Compound & Space group & Functional & Alloy formation enthalpy from the Cm parent compounds In$_4$SSeTe$_4$ and Bi$_4$SSeTe$_4$ [meV/atom] \\
\hline
InBi3SSeTe4 & Cm & rVV10 & 12.23 \\